Computed values

(0001)-oriented wurtzite Al0.67Sc0.33N between short-circuited titanium-terminated TiN(111) electrodes, 8 cation planes thick, ordered alloy with zigzag chains of the rarer cation, rock-salt TiN strained to fit the film, abrupt single-domain model, with Sc in place of all the outermost cations at its top interface, polarized toward the top interface by TASK on r2SCAN+rVV10 geometries (remark: not checked against measurements; the electrode is strained by up to 5.6%) -> top-contact Schottky barrier for electrons minus that of the stoichiometric contact -0.31 eV
MFM capacitor at V = 0 (film: Pca21 Hf0.5Zr0.5O2 (001), both electrodes: TiN (111) with Ti termination), 8 cation planes thick, ordered alloy, rock-salt TiN strained to fit the film, single domain, polarization counted from cubic fluorite, with Ge in place of all the outermost cations at its top interface, polarized away from the top interface by LDA on r2SCAN+rVV10 geometries (remark: not checked against measurements; an interface reacted; the film became distorted at an interface; the reference film became distorted at an interface) -> top-contact Schottky barrier for electrons minus that of the stoichiometric contact 1.36 eV
MFM capacitor at V = 0 (film: Pca21 Hf0.5Zr0.5O2 (001), both electrodes: TaN (111) with Ta termination), ordered-alloy film of 8 cation layers, rocksalt TaN strained to the film lattice, monodomain with sharp interfaces, P relative to cubic fluorite, 1/2 F added per outermost cation at the top interface, P directed away from the top electrode by TASK on r2SCAN+rVV10 geometries (remark: not checked against measurements; an electrode reconstructed; an electrode reconstructed in the reference capacitor) -> top-contact Schottky barrier for electrons minus that of the stoichiometric contact 0.38 eV
a shorted capacitor of wurtzite Al0.67Sc0.33N (0001) between Pt(111) electrodes, 8 cation planes thick, ordered alloy with zigzag chains of the rarer cation, fcc Pt strained to fit the film, abrupt single-domain model, with Hf in place of all the outermost cations at its top interface, polarized toward the top interface by PBEsol on r2SCAN+rVV10 geometries (remark: not checked against measurements) -> top-contact Schottky barrier for electrons minus that of the stoichiometric contact -1.13 eV
(111)-oriented polar orthorhombic Hf0.5Zr0.5O2 (space group Pca2_1) between short-circuited (0001)-oriented ruthenium electrodes, 6 cation planes thick, ordered alloy, hcp Ru strained to fit the film, single domain, polarization counted from cubic fluorite, with Ga in place of all the outermost cations and 1/2 O removed for each outermost cation at its top interface, polarized away from the top interface by r2SCAN+rVV10 (remark: not checked against measurements) -> top-contact Schottky barrier for electrons minus that of the stoichiometric contact 0.40 eV
RuAl(110)/Pca2_1-Hf0.5Zr0.5O2(001)/RuAl(110) heterostructure under short-circuit boundary conditions, 8 ML (cation planes), ordered, CsCl-type RuAl strained in-plane to the film, sharp interfaces, single domain, cubic-fluorite reference for P, 1/2 extra F per terminal cation at the top interface, P toward the top interface by LDA on r2SCAN+rVV10 geometries (remark: not checked against measurements) -> top-contact Schottky barrier for electrons minus that of the stoichiometric contact 0.45 eV
(0001)-oriented wurtzite AlN between short-circuited titanium-terminated TiN(111) electrodes, 8 cation planes thick, rock-salt TiN strained to fit the film, abrupt single-domain model, with 1 N added for each outermost cation at its top interface, polarized away from the top interface by r2SCAN+rVV10 (remark: not checked against measurements; an electrode reconstructed; sensitive to spin in the reference capacitor) -> top-contact Schottky barrier for electrons minus that of the stoichiometric contact 1.71 eV
a shorted capacitor of wurtzite Al0.67Sc0.33N (0001) between Mo(110) electrodes, 8 cation planes thick, ordered alloy with zigzag chains of the rarer cation, bcc Mo strained to fit the film, abrupt single-domain model, with Sc in place of all the outermost cations at its top interface, polarized away from the top interface by PBEsol on r2SCAN+rVV10 geometries (remark: not checked against measurements; carriers spilled into the film in r2SCAN+rVV10, so barriers and fields reflect a pinned band edge, not the interface) -> top-contact Schottky barrier for electrons minus that of the stoichiometric contact -1.28 eV